Simulation summary

YZrAsS (R3m); PBEsol; theoretical band-gap energy: 0.00 eV